crystal; symmetry; case; method; remark; result
gas-phase reaction Sn(CH3)4 + HBr → Sn(CH3)3Br + CH4; -; -; r2SCAN-D4//ωB97X-D3(BJ); the same calculation in ωB97M-V missed its lab check on activation energies; activation enthalpy ΔH‡ at 298 K for the singlet pathway from isolated reactants 53.9 kJ mol⁻¹
gallium zinc oxide (amorphous, 1 Ga per 5 Zn); -; "O atom (bonded to 1 Ga and 2 Zn; 3.34 Å from the defect) (the lower in coupling of 2 such) at interstitial H (charge +1; as a hydroxyl; nearest metals Zn at 2.4 Å, Ga at 2.5 Å, Zn at 2.6 Å, Zn at 2.6 Å and Zn at 2.8 Å)"; r²SCAN; "such values missed their lab check; a learned potential made the glass; includes a lasting rearrangement of the glass"; "¹⁷O quadrupole coupling constant (C_Q) 4.77 MHz; asymmetry η_Q of the quadrupole coupling tensor 0.22"
reaction Al(EtCp)(CH3)2* → Al(EtCp)(CH3)* + CH3* on Al/Ru-terminated RuAl(110); -; -; rev-vdW-DF2; "this method missed its lab check; an adsorbate's ring lies on the surface, and has nearly left its metal; the top lies below the separated reactants or products"; energy barrier for the surface reaction from the adsorbed initial state -0.02 eV
wet chemical oxidation of the Si-Si bond in silicon (cluster model Si(SiH3)(OH)2-SiH3) by aqueous HO2⁻; -; 1 further explicit water, etchant at 1 mol/L, multistep oxidation; DLPNO-CCSD(T)/CBS//B3LYP-D4 plus ωB97M-V/SMD solvation; "this method missed its lab check; rough, as its top isn't a saddle; with so few waters the barrier may be far off"; "Δ‡G at 25 °C (greatest increase from the reactants or any preceding local minimum) 29.4 kJ mol⁻¹; log10 of the Eyring rate constant per bond (s⁻¹) at 25 °C and 1 M etchant 7.6"
gallium(III) arsenide; No. 216; O_i at the As core of the perfect 60° dislocation, Burgers vector 1/2⟨110⟩, line along ⟨110⟩, glide plane (111), core structure: glide set, with a 5/7 ring and a single period, one defect per 16.0 Å of line; r²SCAN; not checked against measurements; charge transition level ε(+2/0) at the dislocation core, relative to the bulk VBM 0.44 eV
monoclinic hafnia; No. 14; complex formed by an aluminum dopant on a hafnium site and a zirconium dopant on a hafnium site, charge -1, atom: Al with 6 O at 1.85 to 2.11 Å, part of the defect; r²SCAN; -; ground-state q_Bader(Al) 2.52 e
Ge(100)-(2×1) surface with one OH and one H per dimer (all OH on the same side of the dimer row); -; etch step (*Ge)2(*GeH)Ge(OH) + HBr(g) → (*Ge)(*GeH)GeBr(OH) + *GeH (HBr breaking the Ge-Ge back bond), at the Ge that starts bonded to O at 1.80, Ge at 2.44, Ge at 2.45 and Ge at 2.52 Å, whose 2.44 Å bond breaks, 1.28 nm² cell; r2SCAN+rVV10; -; "length of the newly formed Ge–Br bond in the product 2.38 Å; length of the newly formed Ge–H bond in the product 1.53 Å"
pristine Cu(100); -; "surface Cu atom (bonded to H and 8 Cu, and to Si of the adsorbate; 0.1 Å above the adsorbate-free surface's top heavy atom; one of 2 alike) beside the adsorbed product of the step SiH2Cl2 → SiH2Cl* + Cl*, coverage 0.99 per nm²"; r2SCAN on r2SCAN+rVV10 geometries; the product may have lower forms; "ground-state partial charge on Cu from Bader analysis 0.06 e; net Bader charge of the core-ionized copper atom, core-hole charge included 0.55 e"
aluminum nitride; -; complex formed by an yttrium dopant on an aluminum site and a zinc dopant on an aluminum site, charge 0, spin 1/2, about Cs symmetry, nucleus: Al with 4 N at 1.85 to 1.89 Å, 1.87 Å from the atom with the most spin, mean of 2 alike; DD-PBE0 on HSE06 geometries; the isotropic part lacks core polarization; "isotropic ²⁷Al HFCC -23.1 MHz; axial part b of the aluminum-27 hyperfine interaction (A∥ = A_iso + 2b) 0.62 MHz"
AlF3; -; recoiling F atom, α-AlF3 structure, bonded to 2 Al, 176-atom cell at 0 K, kicked about 3° off [-1010], 78° from pointing at a bonded neighbour, on a line that passes 0.2 Å from the F atom 3.4 Å ahead; r2SCAN molecular dynamics; "not checked against measurements; from the kinematics of one head-on collision with a free atom"; "minimum incident H ion energy to transfer the threshold displacement energy (any surviving defect) 103 eV; minimum incident He ion energy to transfer the threshold displacement energy (any surviving defect) 34.3 eV; minimum incident B ion energy to transfer the threshold displacement energy (any surviving defect) 21.3 eV; minimum incident F ion energy to transfer the threshold displacement energy (any surviving defect) 19.7 eV; minimum incident Ar ion energy to transfer the threshold displacement energy (any surviving defect) 22.5 eV; minimum incident As ion energy to transfer the threshold displacement energy (any surviving defect) 30.5 eV"
wz-Zn0.67Mg0.33O alloyed with Se at an anion fraction of 4.17%; -; stress-free, one quasi-random Zn32Mg16O46Se2 cell; r2SCAN+rVV10; -; "cell volume divided by the number of cation sites 24.07 Å³; lattice constant ratio (c/a) 1.592; mean wurtzite internal parameter u 0.3834"
transition state of the gas-phase protolysis Ru(Me-amd)2(CO)2 + HCl → Ru(Me-amd)Cl(CO)2 + HMe-amd; -; "singlet path, step 2 of 2; HMe-amd: N,N'-dimethylacetamidine, Me-amd: N,N'-dimethylacetamidinate"; ωB97X-D3(BJ); -; "H-N bond distance (bond that forms during the reaction) 1.07 Å; Mayer bond order of the H–N bond formed in the reaction 0.73"